DFT results

MgPdCuGa [F-43m] / hybrid DFT (HSE06) / calculated VBM–CBM gap: 0.00 eV
hexagonal AlB₂N₃ [P6₃mc], P = 12 GPa / TASK / calculated VBM–CBM gap: 5.10 eV
LiCaN [P42/mmc] / GW (G0W0@r2SCAN) / calculated VBM–CBM gap: 2.10 eV
trigonal lithium indium arsenide LiInAs [P3̄m1], in the LiInP lattice / HSE12 / calculated VBM–CBM gap: 0.90 eV
InSbGeTe4 [R3m], +2% biaxial strain in the (0001) plane, other dimensions held / rev-vdW-DF2 / calculated VBM–CBM gap: 0.21 eV
hexagonal tantalum indium sulfide TaInS₂ [P6̄m2] / HSEsol / calculated VBM–CBM gap: 0.00 eV
cubic ZrPd₂Ga intermetallic [Fm3̄m] / hybrid DFT (HSE06) / calculated VBM–CBM gap: 0.00 eV
L12 Ru₃Nb, uniaxial strain ∥ [001]: +1% / hybrid DFT (HSE06) / calculated VBM–CBM gap: 0.00 eV; vs measured: unstrained Ru3Nb (phase not stated): band gap 0 eV (a metal, no gap)
orthorhombic CuSiSO₂ [Pmc2₁], P = 4 GPa / rMS-RPBEl / calculated VBM–CBM gap: 0.00 eV
tetragonal CuSrO₂, uniaxial strain ∥ [110]: +3.6% / DFT (LDA) / calculated VBM–CBM gap: 0.00 eV; vs measured: unstrained CuSrO2 (phase not stated): optical gap 1.8 eV
tetragonal TiGeO₄ [I4̄m2], biaxially strained by -3% in the (001) plane, cell otherwise fixed / DFT (r2SCAN) / calculated VBM–CBM gap: 2.99 eV
Mg2CdZnTe4 [P-4m2], +1% biaxial strain in the (110) plane / DFT (PBEsol) / calculated VBM–CBM gap: 1.39 eV
rhombohedral strontium calcium tin sulfide Sr₃Ca₃SnS₈ [R3̄m], uniaxial strain ∥ [112̄0]: +3% / hybrid DFT (HSE06) / calculated VBM–CBM gap: 2.03 eV
triclinic PtPdTe₂O₆ [P1̄] / hybrid DFT (HSE06) / calculated VBM–CBM gap: 2.01 eV
VWNbC3 [Imm2] / HISS+SOC / calculated VBM–CBM gap: 0.00 eV
KNaBa2Br6 [R3], -0.75% biaxial strain in the (0001) plane / DFT (LDA) / calculated VBM–CBM gap: 4.20 eV
tetragonal CaLa₂CSn [P4/mmm] / HISS / calculated VBM–CBM gap: 0.00 eV
orthorhombic scandium gallium nitride Sc₂GaN₃ [Pmmm], in the Sc₂InN₃ lattice / HLE17 / calculated VBM–CBM gap: 0.83 eV
monoclinic magnesium bismuth fluoride MgBi₂F₈ [C2/m] / HSE06+D3(BJ) / calculated VBM–CBM gap: 6.25 eV
IrSn [Pnma], on the lattice of IrGe / DFT (r2SCAN) / calculated VBM–CBM gap: 0.00 eV
orthorhombic Ga₃In₂AsP₄ [Imm2] / PBEsol0+SOC / calculated VBM–CBM gap: 2.15 eV
monoclinic Sr₃BaAsSe₂I [Pm] / hybrid DFT (HSE06) / calculated VBM–CBM gap: 1.19 eV
rhombohedral cesium sodium bismuth bromide CsNa₂BiBr₆ [R3], +1.2% (0001) biaxial strain / r2SCANh / calculated VBM–CBM gap: 4.46 eV
trigonal VNbMo₄ intermetallic [P3̄m1] / optB86b-vdW / calculated VBM–CBM gap: 0.00 eV